Calculated properties

| crystal | symmetry | case | theory | remark | result |
|---|---|---|---|---|---|
| tetragonal Zn₂TiO₄ | - | Ti antisite on the Zn site, site 4a at 0 0.24 0 | r2SCAN with HSE06 band edges | further charges may be stable | unpaired electron count at charge +2 0.00; unpaired electron count at charge +1 1 |
| GaAl3N4 | Pm | N on Al's site, site 1b at 1.0 0.5 0.5 | r2SCAN with HSE06 band edges | - | unpaired electron count at charge +2 0.00; unpaired electron count at charge +1 1; unpaired electron count at charge 0 0.00; unpaired electron count at charge -1 1; unpaired electron count at charge -2 0.00; unpaired electron count at charge -3 1 |